Calculated properties

| Formula | Symmetry | Case | Theory | Remark | Result |
|---|---|---|---|---|---|
| MgSn3O4 | P4mm | lattice parameters set to CdSn3O4 values | LDA | - | electron effective mass 0.45 m₀ |
| SnHgSeTe | Pmm2 | under uniaxial strain of -3% in the [001] direction, other dimensions fixed | PBEsol | - | computed band gap E_g 0.00 eV |
| WSSe | - | sheet | PBE0@PBE | doubtful | VBM depth below vacuum 6.39 eV |
| Sc2Te3 | - | sheet, +2% uniaxial strain along a shortest lattice vector, other dimensions held | PBE | doubtful | electron effective mass 0.53 m₀ |